Simulation summary

crystal & symmetry & system & method & surface energy [J/m2] \\
\hline
LiPd2Tl & I4/mmm & (101) surface & r²SCAN & 1.03 \\
monoclinic SnHgCu$_{2}$Se$_{2}$S$_{2}$ & C2 & (1 1 0) facet & r²SCAN+rVV10 & 0.55 \\
tetragonal CuPtMg$_{4}$ & I422 & (1 1 0) facet & r²SCAN & 1.08 \\
zincospiroffite (Zn$_{2}$Te$_{3}$O$_{8}$) & - & (0 0 1) facet & r²SCAN & 0.38 \\